DFT results

crystal & space group & case & method & remark & result \\
\hline
Ta$_{2}$Nb$_{2}$ZrWN$_{6}$ & P$\bar{6}$, #174 & fixed Ta$_{2}$Nb$_{2}$MoWN$_{6}$ cell & revPBE & - & calculated energy gap 0.00 eV \\
SrLaCu$_{10}$ & P6/mmm, #191 & - & r²SCAN & - & density of states within about 0.4 eV of the Fermi energy 0.467 states/eV per atom \\
Ba3SnHf2O9 & P4/mmm & - & MACE-MPA-0 (machine-learned potential) & - & compression modulus 149 GPa \\
In2PtBi2 & C2/c & +3.6% biaxial strain in the (001) plane & PET-OMat-S (machine-learned potential) & - & ΔE vs. the undeformed cell 13.49 meV/atom; ⟨σ$_{∥}$⟩ (tension positive) 2.172 GPa \\
Bi2Se3 & - & sheet & GGA-PBEsol & - & in-plane ⟨Y$_{2D}$⟩ 61.60 N/m \\
ScInAl$_{2}$O$_{6}$ & P$\bar{3}$m1, #164 & uniaxial strain ε = +1% along [11$\bar{2}$0] & GGA-PBEsol & - & a-axis lattice constant 3.240 Å; lattice constant c 11.66 Å; D$_{calc}$ 4.819 g/cc; mean nearest-neighbour (NN) spacing 1.922 Å; shortest bond length from Al to its first coordination sphere 1.856 Å; maximum first-shell bond length around aluminum 1.885 Å \\
BaAl$_{2}$SnO$_{6}$ & R32, #155 & under 5 GPa pressure & WC & doubtful: the gap is so narrow that the bands may be inverted & direction-averaged hole mass m$_{h}$ (harmonic mean) 0.993 m0 \\
InGaO$_{3}$ & R$\bar{3}$, #148 & uniaxial strain ε = +1.6% along [0001] & GGA-PBEsol & - & ΔE vs. the undeformed cell 1.522 meV/atom; uniaxial stress (tension positive) 3.419 GPa \\
Co$_{3}$Cu$_{3}$Al$_{2}$ & R$\bar{3}$m, #166 & - & PET-OMat-S (machine-learned potential) & - & cell volume per atom 11.8 Å3/atom \\
BaSrAs$_{4}$O$_{12}$ & P2/m, #10 & - & PBE+D3 & - & cell volume per atom 13.7 Å3/atom \\
ordered SnS0.25Se0.25Te0.5 & Pm & at the lattice parameters of Pb4SSeTe2 & r2SCAN+rVV10 & - & mean nearest-neighbour (NN) spacing 2.833 Å; mean Sn-site bond distance (CN = 6) 3.169 Å \\
rock salt indium(II) telluride & - & uniaxial strain ε = -3% along [001] & GGA-PBEsol & doubtful & ΔE vs. the undeformed cell 9.852 meV/atom \\
HfNbCN & P4/mmm, #123 & - & rev-vdW-DF2 & - & density of states within about 0.2 eV of the Fermi energy 0.367 states/eV per atom; average Fermi velocity 7.680 10⁵ m/s \\
Hf2ZrBC2 & P3m1 & - & GGA-PBE & - & cell volume per atom 13.2 Å3/atom \\
FeCo3B4 & Pm & +1% uniaxial strain along [001] & GGA-PBE & - & density of states within about 0.2 eV of the Fermi energy 0.510 states/eV per atom; spin polarization P close to the Fermi level -45.36 %; largest atomic spin magnetic moment 1.058 μ_B; ΔE vs. the undeformed cell 0.672 meV/atom; uniaxial stress (tension positive) 2.551 GPa \\
Cd2I3Cl & R-3m & +1.6% biaxial strain in the (0001) plane & PBE+D3(BJ) & - & a-axis lattice constant 8.423 Å; lattice constant c 20.03 Å; D$_{calc}$ 5.188 g/cc; mean nearest-neighbour (NN) spacing 2.893 Å; shortest bond length from I to its first coordination sphere 2.980 Å; maximum first-shell bond length around iodine 2.988 Å \\